With HSE06, we obtain for a neutral Hg-on-Zn antisite (site 4 of 4) in HgZn2SeTe2 in P3m1 (36-atom cell) a calculated widest DOS gap near the Fermi level EF of 0.374 eV and a calculated HOMO-LUMO gap of 0.374 eV.
Calculations on Ag2 Au1 Sr1(11-20) surface in R3m (7.0 Å film) with HSE06 (remark: doubtful: it includes the strain energy of another functional's geometry) yield a γ_surf of 0.67 J/m².
Calculations on the point defect V_Pt× (6-fold site) in La3 Pt7 Rh2 in C2/m (36-atom cell) with r2SCAN+rVV10 yield a density of states N(E) averaged over approximately EF ± 0.4 eV of 0.705 states/eV per atom.
With HSE06, we obtain for the point defect Ge_Sn (10-fold site) in Au7 In6 Sn2 in R3 (1 in 4) a density of states N(E) averaged over approximately EF ± 0.4 eV of 0.297 states/eV per atom.
Calculations on TaWV2S8 in Pmm2 with TM yield a density of states N(E) averaged over approximately EF ± 0.4 eV of 0.420 states/eV per atom, a spin polarisation in the vicinity of the Fermi level of -14.42 % and a maximum site-projected spin moment of 1.142 Bohr magnetons.
Calculations on Co1 Ir1 Ni1 Rh1(11-20) surface in R3m (5.3 Å film) with HSE06 yield a density of states N(E) averaged over approximately EF ± 0.2 eV of 0.352 states/eV per atom, a spin polarisation in the vicinity of the Fermi level of -16.39 % and a maximum site-projected spin moment of 2.223 Bohr magnetons.
With PBEsol, we obtain for a neutral Rh vacancy (10-fold site) in Rh5In7 in I4mm (36-atom cell) a density of states N(E) averaged over approximately EF ± 0.4 eV of 0.571 states/eV per atom.
With BEEF-vdW, we obtain for the (100) surface of LaPd6Te2 in I4mm (8.2 Å film) a work function Φ of 4.38 eV.
With r2SCAN, we obtain for AuGeP2 in I-42d a formation energy of -0.01 eV per atom.
With r2SCAN, we obtain for Cu5 Mg1(10-10) surface in R32 (5.2 Å film) a work function Φ of 4.08 eV.
Calculations on the point defect Sb_Ca in K2NiF4-type C2S (1 in 10) with r2SCAN yield an a of 3.586 Å, a c-axis lattice parameter of 11.71 Å, an average distance from the impurity site to the 9 nearest atoms of 2.621 Å and a lattice volume change on a per-atom basis of 1.744 %.
Calculations on CoNi5Al9 in R3 with MEAM (force field) yield a Hill shear modulus of 56.32 GPa, a modulus of elasticity (Hill average) of 145.7 GPa, a maximum zone-centre phonon frequency ω_max of the modelled cell of 446.2 cm^-1, a Co2Al3–Ni2Al3 mixing energy (P-3m1 endmembers as reference) of 14.38 meV per atom, a Poisson's ratio νH in the Hill approximation of 0.294 and a longitudinal wave velocity of the polycrystalline aggregate of 6.393 km s⁻¹.
Calculations on Ge2 Lu2 Mg1 in P4/mbm with HISS yield a density of states N(E) averaged over approximately EF ± 0.4 eV of 0.188 states/eV per atom.
Calculations on a 2D sheet of Te6 V1 Zr2 in C2/m (2 layers) with HSE06+D3(BJ) yield a work function Φ of 5.50 eV.
With SevenNet-l3i5 (machine-learned potential), we obtain for Fe1 Nb1 Ru2(1 1 0) surface in P4/mmm (8.8 Å film) a γ_surf of 1.85 J/m².
Calculations on a neutral Na vacancy in NaTlO2 in P63/mmc (32-atom cell) with HSE06 yield a calculated widest DOS gap near the Fermi level EF of 1.314 eV, a calculated HOMO-LUMO gap of 0.000 eV, a M_tot per cell of 1 Bohr magnetons and a maximum site-projected spin moment of 0.096 Bohr magnetons.
Calculations on Fe2Rh8Zn2SnPb3 in I4/mmm with PBEsol yield a density of states N(E) averaged over approximately EF ± 0.4 eV of 0.698 states/eV per atom, a spin polarisation in the vicinity of the Fermi level of -55.22 %, a maximum zone-centre phonon frequency ω_max of the modelled cell of 214.6 cm^-1, a maximum site-projected spin moment of 3.170 Bohr magnetons and a FeRh4ZnPb2–FeRh4ZnSn2 mixing energy (P4/mmm endmembers as reference) of 2.904 meV per atom.
With r2SCAN, we obtain for the (100) surface of HfMn2P2 in I4/mmm (3.8 Å film) a total magnetic moment per atom of 1.40 μB per atom.
With r2SCAN, we obtain for the point defect Cd_Mg (site 2 of 6) in Cu1 Mg4 Y1 in Cmmm (1 in 32) a ΔE_sub of -0.30 eV.
Calculations on Hf2 Se4 Te2 Ti1 in C2/m with r2SCAN+D3(BJ) yield a volume per atom of 26.2 Å3/atom.
Calculations on C1 Hf1 Ru3 in R-3m with r2SCAN yield a volume per atom of 13.4 Å3/atom.
With PBEsol, we obtain for Al3 As2 Ga1 P2 in I4/mmm a volume per atom of 17.2 Å3/atom.
With HLE17, we obtain for the point defect S_Te in a sheet of tungsten telluride (1 in 24) a calculated widest DOS gap near the Fermi level EF of 1.008 eV and a calculated HOMO-LUMO gap of 1.008 eV.
With optB86b-vdW, we obtain for a (101) film of W2Mo (about 12 Å thick ({310} on the underlying cubic axes)) a density of states N(E) averaged over approximately EF ± 0.2 eV of 0.772 states/eV per atom.
Calculations on the (110) surface of Rb2Co2NiS4 in Fmmm (7.3 Å film) with r2SCAN+rVV10 yield a γ_surf of 0.95 J/m².
Calculations on Ba1 Ge1 Pd1 Si2(1 0 0) surface in I4mm (4.4 Å film) with PBEsol yield a γ_surf of 0.92 J/m².
With PBEsol, we obtain for Sn2 Tm1 Zn1(1 0 0) surface in P4/nmm (4.4 Å film) a mean NN distance of 2.765 Å, a geometric slab thickness excluding atomic radii of 2.758 Å and a shortest nearest-neighbor distance of 2.620 Å.
With optB88-vdW, we obtain for Cd5 S3 Se2(0 1 0) surface in Cm (4.2 Å film) an IP of 5.94 eV.
Calculations on the (110) surface of RbSnCl2I in P-1 (9.2 Å film) with PBEsol yield a calculated min. direct gap of 3.023 eV.
With HISS, we obtain for the (100) surface of γ-TeO2 in P212121 (10.7 Å film) an IP of 7.86 eV.
Calculations on the point defect Br_i× in Br6 Cd1 Sb1 Tl1 in P312 (27-atom cell, from the pure elements) with HSE06 (remark: doubtful: it includes the strain energy of another functional's geometry) yield a defect formation enthalpy ΔHf of 1.12 eV.
Calculations on Ca1 Ru4 Sn6 in I-42m with rVV10 yield a density of states N(E) averaged over approximately EF ± 0.4 eV of 0.706 states/eV per atom.